Simulation summary

## double perovskite NiSr$_{2}$TeO$_{6}$ [C2/m, #12]
r²SCAN+U results
E$_{form}$: -2.23 eV atom⁻¹

## monoclinic CuS$_{2}$O$_{8}$ [C2/m, #12]
r²SCAN+rVV10 results
E$_{form}$: -0.99 eV atom⁻¹

## monoclinic In$_{2}$TlKBr$_{4}$ [P2/m, #10]
r²SCAN+rVV10 results
E$_{form}$: -1.05 eV atom⁻¹

## orthorhombic MgNaK$_{2}$Br$_{5}$ [Cmc2$_{1}$, #36]
r²SCAN+rVV10 results
E$_{form}$: -1.83 eV atom⁻¹

## monoclinic Cu$_{7}$La$_{3}$Si$_{4}$ [C2/m, #12]
DFT (r2SCAN) results
E$_{form}$: -0.39 eV atom⁻¹

## tetragonal PaHg$_{4}$I$_{5}$ [I4/m, #87]
r²SCAN+rVV10 results
E$_{form}$: -0.49 eV atom⁻¹

## monoclinic RhInF$_{6}$ [C2/m, #12]
r²SCAN+rVV10 results
E$_{form}$: -2.26 eV atom⁻¹

## orthorhombic Ga$_{3}$Cu$_{2}$Mg$_{3}$ [Cmcm, #63]
DFT (r2SCAN) results
E$_{form}$: -0.17 eV atom⁻¹